Computed values

## Zr2TaNbN4 (Pmm2)
PET-OMAD-S (machine-learned potential) results
bulk modulus: 267 GPa

## ZnCd3Te3Se (R3m)
PET-OMat-S (machine-learned potential) results
bulk modulus: 39 GPa

## Cu3Ni (Pm-3m)
MACE-MPA-0 (machine-learned potential) results
bulk modulus: 139 GPa

## Sn2Ge2Se2TeS (Pm)
r²SCAN+rVV10 results
bulk modulus: 29 GPa

## In5Sb4Bi (Imm2)
SevenNet-0 (machine-learned potential) results
bulk modulus: 36 GPa

## SnSiGe2 (P-4m2)
GFN1-xTB (tight binding) results
bulk modulus: 72 GPa

## Zn4TeSe3 (P-43m)
MACE-MPA-0 (machine-learned potential) results
bulk modulus: 53 GPa

## Al8C4SO3 (R3m)
MACE-MPA-0 (machine-learned potential) results
remark: doubtful: it relaxed to a cell whose proportions differ from the given one's by over 8%
bulk modulus: 68 GPa

## NbW3 (Cmmm)
GGA-PBEsol results
bulk modulus: 285 GPa

## L10 PdPt (P4/mmm)
WC results
bulk modulus: 253 GPa

## NbMoN2 (P-6m2)
GGA-PBE results
bulk modulus: 326 GPa

## Hf5SiN8 (R-3m)
SevenNet-l3i5 (machine-learned potential) results
bulk modulus: 204 GPa

## ScInN2 (P4/mmm)
r²SCAN results
bulk modulus: 198 GPa

## Rh2SbSe8 (P-1)
GGA-PBE results
bulk modulus: 55 GPa

## Ag3Pd (Pm-3m)
PET-MAD-S 1.6 (machine-learned potential) results
bulk modulus: 100 GPa

## InMo3 (Fm-3m)
PET-MAD-S 1.6 (machine-learned potential) results
bulk modulus: 205 GPa

## TiGe2O6 (C2)
SevenNet-l3i5 (machine-learned potential) results
bulk modulus: 22 GPa

## α-quartz GeO2
MACE-MPA-0 (machine-learned potential) results
bulk modulus: 41 GPa
experiment: bulk modulus = 39.1 GPa (quartz structure, isothermal, neutron diffraction compression)

## CuAgI2 (P-4m2)
MACE-MPA-0 (machine-learned potential) results
bulk modulus: 32 GPa

## TaNbAsP (Imm2)
SevenNet-0 (machine-learned potential) results
bulk modulus: 169 GPa

## TaNbN2 (Imm2)
LDA results
bulk modulus: 368 GPa

## Al5P4As (I-4)
PET-OMAD-S+D3(BJ) (machine-learned potential) results
bulk modulus: 84 GPa

## In2B3N5 (Imm2)
GGA-PBEsol results
bulk modulus: 243 GPa

## Ge7C (P-43m)
GGA-PBE results
bulk modulus: 73 GPa